Calculated properties

Crystal & Space group & Case & Theory & Remark & Result \\
\hline
ordered InAs$_{0.2}$Sb$_{0.8}$ & C2/m, #12 & point defect $\mathrm{V_{Sb}}^{0}$ (site 1 of 2), supercell size: 30 atoms & DFT (PBEsol) & - & electronic density of states near the Fermi level (within about 0.4 eV) 0.511 states/eV per atom \\
La2FeCoO6 & R-3 & (11-20) surface, 8.2 Å film & r²SCAN+rVV10 & - & largest atomic spin magnetic moment 3.835 μB \\
Fe5Ir & Cmmm & (100) surface, 8.1 Å film & DFT (PBEsol) & - & computed band gap 0.00 eV \\
YSc$_2$Zn & P4/mmm, #123 & point defect $\mathrm{Ga_{Zn}}$, 1/8 substitution & r²SCAN+rVV10 & - & electronic density of states near the Fermi level (within about 0.4 eV) 1.124 states/eV per atom \\
Pt6Ni5P & Immm & (001) surface, 11.5 Å film & r2SCAN meta-GGA & - & electronic density of states near the Fermi level (within about 0.2 eV) 0.975 states/eV per atom; spin polarisation of the electronic states near the Fermi level -53.78 %; largest atomic spin magnetic moment 1.059 μB \\
TiHfCN & P4mm, #99 & point defect $\mathrm{Zr_{Ti}}$ (next to 5 C and 1 N), 1/12 substitution & OFR2 & doubtful: it includes the strain energy of another functional's geometry & energy of substitution 0.03 eV \\
Ag$_5$Se(10$\bar{1}$0) surface & P$\bar{6}$2m, #189 & 17.5 Å thick film & DFT (PBEsol) & - & electronic density of states near the Fermi level (within about 0.2 eV) 0.274 states/eV per atom \\
IrSnTe4 & C2/m & (010) surface, 4.1 Å film & DFT (PBEsol) & - & electronic density of states near the Fermi level (within about 0.2 eV) 0.512 states/eV per atom \\